compound & symmetry & case & method & remark & result \\
\hline
ScTeSe & Cm & - & DFT (PBEsol) & without LO-TO splitting & highest-frequency Γ mode without LO–TO splitting 245 1/cm \\
As$_{2}$O$_{2}$Te & I4/mmm, tetragonal & - & r2SCAN meta-GGA & - & lowest Γ-point phonon frequency excluding acoustic modes (imaginary reported as negative) -260.0 1/cm \\
Na$_{2}$TlNbO$_{4}$ & I-42m, tetragonal & -3% biaxial (001) strain at constant perpendicular cell length & r2SCAN+D3(BJ) & - & strain energy per atom 13.87 meV atom⁻¹; half-trace of the in-plane stress tensor (compression negative) -4.992 GPa \\
TiTaWRu$_{3}$ & P3m1, trigonal & - & DFT (PBEsol) & without LO-TO splitting & highest-frequency Γ mode without LO–TO splitting 238 1/cm \\